crystal	system	method	remark	result
O-bound Ru(CO)<sub>3</sub>(TMM·H) complex from the reaction of Ru(TMM)(CO)<sub>3</sub> (TMM = trimethylenemethane) with surface O-H on amorphous SiO<sub>2</sub> having 4.1 OH per nm²	reaction Ru(CO)3(tmm·H)* + H2 → RuH(CO)3(tmm·H)* + H* (with that H on an atom that held the fragment), slab cell with a surface area of 1.45 nm²	HSE06-D3(BJ)//r²SCAN+rVV10	not checked against measurements; one patch of a glass that a learned potential made; the slab has a lower form	ΔE‡ (from the adsorbed state) 1.26 eV; apparent barrier (transition state vs. separated reactants) 1.15 eV
a-InGaZnO<sub>4</sub> (cooling rate 270 K/ps)	O atom (neighbours Zn at 1.92 Å (which has 4 O), Zn at 1.95 Å (4 O), In at 2.16 Å (5 O), In at 2.60 Å (5 O)), lower-energy rearrangement of defect-free quenched sample 4, with a broadening of 1 eV, photon energies calibrated to the peak measured for ZnO	r²SCAN with a full core hole	not checked against measurements; a learned potential made the glass	O K-edge XANES peak height (absolute cross section, peak 1 of 3) 0.97 Mb; cross section at the 2nd of 3 maxima in the O K-edge NEXAFS 0.86 Mb; O K-edge XANES peak cross-section (peak 3 of 3) 0.43 Mb
tetragonal TiSrO<sub>3</sub>	Vac<sub>Sr</sub> defect, charge state -1, total spin 1/2, approximate point group C1	HSE06 hybrid DFT	this charge is never the stable one; some of the distortion may be the host's own	total net spin on oxygen atoms 1.07 electrons; total net spin on strontium atoms -0.01 electrons; total net spin on titanium atoms -0.06 electrons
the gas-phase reaction SiCl3OCH(CH3)2 → CH3CHCH2 + SiCl3OH	-	rev-vdW-DF2//PBE0-D3(BJ)	not checked against measurements	enthalpy of reaction at 298 K 67.2 kJ/mol
Lu/Ta co-doped tetragonal HfO<sub>2</sub> (P42/nmc) with 3.12% Lu and 3.12% Ta on the cation sites	zero external stress, random alloy modelled by one Hf<sub>30</sub>LuTaO<sub>64</sub> SQS	DFT-LDA	not checked against measurements	minimum pseudocubic lattice parameter 5.005 Å; length of the middle pseudocubic axis 5.009 Å; long-axis lattice parameter of the pseudocubic cell 5.105 Å
interstitial O in non-crystalline Ga-Zn oxide of metal ratio Ga:Zn = 5:1	at a site where it rests at charge 0 as a peroxide ion, with O bonded to Ga at 1.90 Å, Ga at 2.23 Å, Zn at 2.36 Å, and O bonded to Ga at 1.96 Å, Ga at 2.08 Å	DD-PBE0	a learned potential made the glass; not checked against measurements, and a related check on crystals missed; a single hole may be bound too weakly; one site in one model	effective correlation energy U -0.74 eV
a vacancy of O at the 180° domain wall on (010) in polar orthorhombic (Pca21) Hf0.5Zr0.5O2	with the tetragonal pattern reversed and the polar layers in register, which is locally Pbca, cations ordered in planes that alternate along c, charge +1, defect at (0.25, 0.75, 0.25) of the non-polar parent's cell, 3-fold O site, one defect per 53 Å² of wall, wall moving with oxygen crossing the cation plane	PBEsol on r²SCAN+rVV10 geometries	not checked against measurements; uncorrected for its images' field, which can attract the wall	ΔE‡ of the domain-wall step through the defect, easier direction 0.726 eV; E<sub>b</sub> (wall step through the defect, harder direction) 0.826 eV; overall DW propagation barrier across the defect site (easier direction) 0.858 eV; largest overall uphill energy for the domain wall to get past the defect, harder of the two directions 0.861 eV
bare, unpassivated (100) TiN	C atom (bonded to 3 H and O) of intact adsorbed MeOH, 0.86 nm⁻² coverage	r²SCAN ΔSCF on r²SCAN+rVV10 geometries	not checked against measurements	core-level C 1s binding-energy shift (relative to C bonded to 3 H and O in gaseous MeOH, after adding the adsorbate-free surface's work function) -1.88 eV; initial-state part of the C 1s shift (relative to C bonded to 3 H and O in gaseous MeOH, after adding the adsorbate-free surface's work function) 0.74 eV; final-state (screening) part of the C 1s shift (relative to C bonded to 3 H and O in gaseous MeOH, after adding the adsorbate-free surface's work function) -2.62 eV
gaseous Zr(N(CH3)2)4	-	ωB97X-D3(BJ)	-	dipole moment 0.02 D
Ru(PF<sub>3</sub>)<sub>3</sub> on Ru(0001)	-	rev-vdW-DF2	some starts fell apart, so it may be short-lived	q<sub>Bader</sub>(ads) -0.26 e; work-function difference between the surface with and without the adsorbate, one adsorbate per 1.59 nm² 0.28 eV; maximum harmonic vibrational wavenumber of the adsorbate 855 cm⁻¹
hydroxylated wurtzite ZnO(0001) (5.6 bridging OH/nm²)	F atom (in F5W; bonded to W, and to Zn of the surface) of the adsorbed product of the step O-H* + WF6 → O-WF5* + HF, 0.92 nm⁻² coverage	HSE06 ΔSCF on r²SCAN+rVV10 geometries	not checked against measurements; the slab has an unscreened polarization field; the product may have lower forms	chemical shift ΔE<sub>b</sub> of the fluorine 1s binding energy relative to fluorine bonded to tungsten in WF<sub>6</sub> vapour -5.86 eV
β-Si3N4(0001) with 6.0 NH2 and 6.0 NH per nm²	etch step (*N)2(*NH)Si(NH2) + COF2(g) → (*N)2(*NH)SiF + NH2(COF)(g) (COF2 replacing NH2), 1.50 nm² cell	HSE06-D3(BJ)//r²SCAN+rVV10	not checked against measurements	adsorption energy of the reactant in the initial state, negative when bound -0.51 eV; E<sub>rxn</sub>, isolated reactants to isolated products -1.56 eV; energy of the adsorbed products relative to the separated reactants, before desorption -2.26 eV; E<sub>des</sub> of the gaseous product 0.71 eV
electron-induced dipolar dissociation of gaseous MoOBr into O⁻ and MoBr⁺	-	CCSD(T)//ωB97X-D3(BJ)	not checked against measurements; some of this molecule's thresholds have a large triples correction	thermodynamic energy threshold E<sub>thr</sub> at 0 K 13.01 eV
reaction AlCpI2* → AlCpI* + I* on Al/Rh-terminated RhAl(110)	-	harmonic transition-state theory on optB88-vdW//rev-vdW-DF2	the same calculation in rev-vdW-DF2 missed its lab check on barriers; the barrier may be far too high, as the path may not begin at the reactant's lowest pose; no saddle, as the path falls straight to the products; further bonds break past the saddle	lg(k<sub>fwd</sub>/s⁻¹) at 200 °C 10.8; lg(k<sub>fwd</sub>/s⁻¹) at 300 °C 11.5; lg(k<sub>fwd</sub>/s⁻¹) at 400 °C 11.9; log10 k<sub>b</sub> (s⁻¹ per site, unit coverages) at 300 °C 7.0; log10 of the reactive sticking coefficient at 300 °C 0.0
wz-AlN:Zn,Hf with 16.7% Zn and 16.7% Hf as percentages of all cation sites	(0001) film, 0% epitaxial strain, one Al<sub>32</sub>Zn<sub>8</sub>Hf<sub>8</sub>N<sub>48</sub> SQS supercell, single-domain state	DFT-LDA	not checked against measurements	e<sub>33</sub> 2.32 C m⁻²; e<sub>31</sub> -0.72 C m⁻²; e<sub>15</sub> -0.34 C m⁻²; effective e<sub>31</sub> of a clamped film -1.91 C m⁻²
MoOCl2 adsorbed on Si-terminated hexagonal MoSi2(10-11)	-	detailed balance with unit sticking on optB88-vdW//rev-vdW-DF2	the same calculation in rev-vdW-DF2 missed its lab check on binding energies	log10 of the thermal desorption rate constant k<sub>des</sub> in s⁻¹ at 200 °C -26.2; log10 of the thermal desorption rate constant k<sub>des</sub> in s⁻¹ at 300 °C -18.3; log10 of the thermal desorption rate constant k<sub>des</sub> in s⁻¹ at 400 °C -12.8